Calculated properties

amorphous SiOCN with 11 at.% H (Si40O40N18C10H14 model), reaction Si-C + CH3OH → Si-OCH3 + H-C of one molecule with one Si-C bond, one typical site, d(Si–C) = 1.88 Å, ∠Si–C–X = 106°, 106° and 129° to this bond, attacked Si coordination 2 O + 1 N + 1 C, leaving C coordination 2 H + 2 Si | r²SCAN on r²SCAN+rVV10 geometries (remark: not checked against measurements; the glass is a bond-switching model) | relative energy ΔE of the reactant complex (free gas + empty glass = 0): 0.40 eV
vitreous GeS2, reaction Ge-S + H2S → Ge-SH + H-S of one molecule with one Ge-S bond, a single 2.42 Å bond, picked for its low product energy, between the attacked Ge (bound to 2 S) and the leaving S (bound to 2 Ge, bond angle 89°) | PBE0-D3(BJ) on r²SCAN+rVV10 geometries (remark: not checked against measurements; a learned potential made the glass) | relative energy ΔE of the reactant complex (free gas + empty glass = 0): 0.25 eV
a-SiCN:H (21 at.% H, Si46N32C26H28), reaction Si-H + HBr → Si-Br + H2 of one molecule with one Si-H bond, single site chosen for low TS energy, bond length: 1.49 Å, attacked Si coordination: 1 H + 3 C, leaving H coordination: 1 Si | rev-vdW-DF2 on r²SCAN+rVV10 geometries (remark: not checked against measurements; the glass is a bond-switching model; this glass's gap and easiest reactions may be those of defects) | relative energy ΔE of the reactant complex (free gas + empty glass = 0): -0.11 eV
amorphous La2Si2O7, reaction La-O + NH3 → La-NH2 + H-O of one molecule with one La-O bond, at one 2.64 Å bond picked as typical, with the attacked La bonded to 8 O, and the leaving O to 1 Si and 3 La at angles of 94°, 98° and 113° to the bond | r²SCAN+rVV10 (remark: not checked against measurements; a learned potential made the glass; the search is unsure in glasses with a metal) | relative energy ΔE of the reactant complex (free gas + empty glass = 0): 0.10 eV
a-Si:H supercell of composition H12Si108 (hydrogen atomic fraction 10%), reaction Si-Si + HCl → Si-Cl + H-Si of one molecule with one Si-Si bond, representative site, bond length 2.41 Å, first shell of attacked Si: 4 Si, first shell of leaving Si: 4 Si at 90°, 107°, 118° to the bond | PBE0-D3(BJ) on r²SCAN+rVV10 geometries (remark: not checked against measurements; a learned potential made the glass; some cells of the glass have a lower form) | relative energy ΔE of the reactant complex (free gas + empty glass = 0): 0.18 eV
vitreous In2O3, reaction In-O + NH3 → In-NH2 + H-O of one molecule with one In-O bond, one 2.21 Å bond, chosen for its low-lying saddle point, between the attacked In (bonded to 5 O) and the leaving O (bonded to 4 In, at 86°, 94° and 146° to the bond) | r²SCAN on r²SCAN+rVV10 geometries (remark: not checked against measurements; a learned potential made the glass; other bonds change too; the search is unsure in glasses with a metal; counted from a lower form of the glass) | relative energy ΔE of the reactant complex (free gas + empty glass = 0): 0.72 eV
vitreous Ta2O5, reaction Ta-O + H2S → Ta-SH + H-O of one molecule with one Ta-O bond, for one 1.84 Å Ta–O bond chosen for its low-energy transition state, attacked Ta coordinated by 6 O, leaving O by 2 Ta, Ta–O–Ta angle 141° | r²SCAN on r²SCAN+rVV10 geometries (remark: not checked against measurements; a learned potential made the glass; other bonds change too; the search is unsure in glasses with a metal) | relative energy ΔE of the reactant complex (free gas + empty glass = 0): 0.45 eV
vitreous Hf2Si2O5N2, reaction Hf-O + NH3 → Hf-NH2 + H-O of one molecule with one Hf-O bond, one reaction site selected for a low transition state, bond length 2.24 Å, 6 O on the attacked Hf, 1 Si and 2 Hf on the leaving O, angles to that bond at O of 98° and 142° | rev-vdW-DF2 on r²SCAN+rVV10 geometries (remark: not checked against measurements; a learned potential made the glass; other bonds change too; the search is unsure in glasses with a metal; includes a lasting rearrangement of the glass) | relative energy ΔE of the reactant complex (free gas + empty glass = 0): -0.47 eV
vitreous WO3, reaction W-O + H2 → W-H + H-O of one molecule with one W-O bond, at one 1.7 Å bond picked for a low product, with the attacked W bonded to 4 O, and the leaving O to 1 W | PBE0-D3(BJ) on r²SCAN+rVV10 geometries (remark: not checked against measurements; a learned potential made the glass; its cells are open ones, with large voids; the search is unsure in glasses with a metal) | relative energy ΔE of the reactant complex (free gas + empty glass = 0): -0.12 eV
BPSG (Si28B6P4O75 model, Si:B:P = 14:3:2), reaction P-O + HCl → P-Cl + H-O of one molecule with one P-O bond, single representative site, bond length 1.56 Å, bond angle 138° at the leaving O, nearest neighbors 4 O for the attacked P and 1 P and 1 Si for the leaving O | PBE0-D3(BJ) on r²SCAN+rVV10 geometries (remark: not checked against measurements; the glass is a bond-switching model) | relative energy ΔE of the reactant complex (free gas + empty glass = 0): -0.40 eV
vitreous GeSe2, reaction Se-Se + HBr → Se-Br + H-Se of one molecule with one Se-Se bond, at one 2.36 Å bond picked as typical, with the attacked Se bonded to 1 Ge and 1 Se, and the leaving Se to 1 Se and 1 Ge at an angle of 101° to the bond | r²SCAN on r²SCAN+rVV10 geometries (remark: not checked against measurements; a learned potential made the glass) | relative energy ΔE of the reactant complex (free gas + empty glass = 0): 0.07 eV
amorphous SnO2, reaction Sn-O + HBr → Sn-Br + H-O of one molecule with one Sn-O bond, at one 2.05 Å bond picked as typical, with the attacked Sn bonded to 6 O, and the leaving O to 3 Sn at angles of 102° and 130° to the bond | r²SCAN on r²SCAN+rVV10 geometries (remark: not checked against measurements; a learned potential made the glass; other bonds change too; the search is unsure in glasses with a metal; includes a lasting rearrangement of the glass) | relative energy ΔE of the reactant complex (free gas + empty glass = 0): 5.30 eV
non-crystalline SiO2 with 1 mol of OH per 6 mol of Si (simulation cell Si36O75H6), reaction Si-OH + HBr → Si-Br + H2O of one molecule with one Si-OH bond, scission of one typical 1.61 Å bond, first shell of attacked Si: 4 O, of departing O: 1 H + 1 Si, O-centered angle involving this bond 125° | r²SCAN on r²SCAN+rVV10 geometries (remark: not checked against measurements; the glass is a bond-switching model) | relative energy ΔE of the reactant complex (free gas + empty glass = 0): -0.05 eV
densified vitreous SiO2, reaction Si-O + H2 → Si-H + H-O of one molecule with one Si-O bond, for one 1.65 Å Si–O bond chosen for its low-energy transition state, attacked Si coordinated by 4 O, leaving O by 2 Si, Si–O–Si angle 123° | PBE0-D3(BJ) on r²SCAN+rVV10 geometries (remark: not checked against measurements; the glass is a bond-switching model) | relative energy ΔE of the reactant complex (free gas + empty glass = 0): 0.04 eV
vitreous GeSe, reaction Ge-Se + HCl → Ge-Cl + H-Se of one molecule with one Ge-Se bond, one selected typical bond of 2.43 Å, first shell of 2 Se and 1 Ge around the attacked Ge and 2 Ge around the departing Se, whose bond angle is 104° | rev-vdW-DF2 on r²SCAN+rVV10 geometries (remark: not checked against measurements; a learned potential made the glass) | relative energy ΔE of the reactant complex (free gas + empty glass = 0): 0.25 eV
glassy SiO_x at x = 1.75 (Si40O70 structural model), reaction Si-O + H2 → Si-H + H-O of one molecule with one Si-O bond, cleavage of one 1.65 Å bond selected for a low-lying TS, attacked Si coordinated to 3 O and 1 Si, departing O to 2 Si, bond angle 135° at that O | rev-vdW-DF2 on r²SCAN+rVV10 geometries (remark: not checked against measurements; the glass is a bond-switching model) | relative energy ΔE of the reactant complex (free gas + empty glass = 0): -0.11 eV
borosilicate glass with four B to 15 Si (modelled as Si30B8O72), reaction Si-O + H2 → Si-H + H-O of one molecule with one Si-O bond, at one 1.63 Å bond picked as typical, with the attacked Si bonded to 4 O, and the leaving O to 2 Si at an angle of 126° to the bond | PBE0-D3(BJ) on r²SCAN+rVV10 geometries (remark: not checked against measurements; the glass is a bond-switching model) | relative energy ΔE of the reactant complex (free gas + empty glass = 0): -0.07 eV
a-SiC:H with 42 at.% H (modeled as Si40C44H60), reaction Si-CH3 + CH3OH → Si-OCH3 + CH4 of one molecule with one Si-CH3 bond, one representative site: d(Si–C) = 1.86 Å, attacked Si neighbors 4 C, leaving C neighbors 3 H + 1 Si, ∠Si–C–X = 107°, 113°, 114° from this bond | r²SCAN+rVV10 (remark: not checked against measurements; the glass is a bond-switching model) | relative energy ΔE of the reactant complex (free gas + empty glass = 0): 0.24 eV
vitreous Nb2O5, reaction Nb-O + HF → Nb-F + H-O of one molecule with one Nb-O bond, at a typical 1.9 Å bond making Nb–O–Nb angles of 106° and 131°, target Nb bonded to 6 O, leaving O to 3 Nb | rev-vdW-DF2 on r²SCAN+rVV10 geometries (remark: not checked against measurements; a learned potential made the glass; other bonds change too; the search is unsure in glasses with a metal) | relative energy ΔE of the reactant complex (free gas + empty glass = 0): -0.34 eV
CH2-bridged OSG (SiCOH) with CH2 at 25% of the bridging sites (modeled as Si32C16O48H32), reaction Si-C + H2S → Si-SH + H-C of one molecule with one Si-C bond, one representative site, d(Si–C) = 1.86 Å, attacked Si bound to 2 O + 2 C, leaving C to 2 H + 2 Si, ∠Si–C–X = 107°, 110°, 115° | rev-vdW-DF2 on r²SCAN+rVV10 geometries (remark: not checked against measurements; the glass is a bond-switching model) | relative energy ΔE of the reactant complex (free gas + empty glass = 0): -0.45 eV
vitreous TiO2, reaction Ti-O + CH3OH → Ti-OCH3 + H-O of one molecule with one Ti-O bond, at a typical 1.96 Å bond making Ti–O–Ti angles of 99° and 102°, target Ti bonded to 6 O, leaving O to 3 Ti | PBE0-D3(BJ) on r²SCAN+rVV10 geometries (remark: not checked against measurements; a learned potential made the glass; other bonds change too; the search is unsure in glasses with a metal) | relative energy ΔE of the reactant complex (free gas + empty glass = 0): 0.26 eV
hydrogen-free silicon oxycarbide glass with 9 atomic percent carbon (simulated as Si42C10O64), reaction Si-O + H2S → Si-SH + H-O of one molecule with one Si-O bond, one typical bond, r = 1.67 Å, θ(Si–O–Si) = 131°, nearest neighbors of attacked Si: 3 O and 1 C, of leaving O: 2 Si | r²SCAN on r²SCAN+rVV10 geometries (remark: not checked against measurements; the glass is a bond-switching model) | relative energy ΔE of the reactant complex (free gas + empty glass = 0): -0.23 eV
amorphous As2Se3, reaction Se-Se + HCl → Se-Cl + H-Se of one molecule with one Se-Se bond, at one 2.33 Å bond picked as typical, with the attacked Se bonded to 1 Se and 1 As, and the leaving Se to 1 Se and 1 As at an angle of 108° to the bond | PBE0-D3(BJ) on r²SCAN+rVV10 geometries (remark: not checked against measurements; a learned potential made the glass) | relative energy ΔE of the reactant complex (free gas + empty glass = 0): -0.38 eV
hydrogenated amorphous carbon with 36 atomic percent hydrogen (simulated as C96H54), reaction C=C + HBr → C(Br)-CH of one molecule with one C=C bond, at one 1.34 Å bond picked as typical, with the attacked C bonded to 1 H and 2 C, and the double bond's other C to 3 C at angles of 113° and 127° to the bond | rev-vdW-DF2 on r²SCAN+rVV10 geometries (remark: not checked against measurements; the glass is a bond-switching model) | relative energy ΔE of the reactant complex (free gas + empty glass = 0): -0.02 eV
amorphous SiBCN with 8 at.% H (Si28B24N54C8H10 model), reaction B-C + CH3OH → B-OCH3 + H-C of one molecule with one B-C bond, at one representative 1.55 Å B–C bond, attacked B coordinated by 2 N and 1 C, leaving C by 2 B and 2 Si at 99°, 111° and 118° to that bond | r²SCAN on r²SCAN+rVV10 geometries (remark: not checked against measurements; the glass is a bond-switching model; this glass's gap and easiest reactions may be those of defects) | relative energy ΔE of the reactant complex (free gas + empty glass = 0): -0.34 eV
vitreous Si2N2O, reaction Si-N + H2S → Si-SH + H-N of one molecule with one Si-N bond, for one typical Si–N bond of length 1.75 Å, Si bound to 1 O and 3 N, departing N bound to 3 Si, Si–N–Si angles of 87° and 134° to this bond | rev-vdW-DF2 on r²SCAN+rVV10 geometries (remark: not checked against measurements; a learned potential made the glass) | relative energy ΔE of the reactant complex (free gas + empty glass = 0): 0.09 eV